MoCrO6 (No. 6)
functional: r2SCAN+rVV10
volume: 14 Å³ per atom

TiSiC2 (No. 156)
functional: PBEsol
volume: 12 Å³ per atom

ordered Cd0.5Zn0.5Se (No. 156)
functional: LDA
energy relative to the R3m structure: 3.57 meV/atom

TiTeO4 (No. 65)
functional: MACE-MPA-0 (machine-learned potential)
bulk modulus: 167 GPa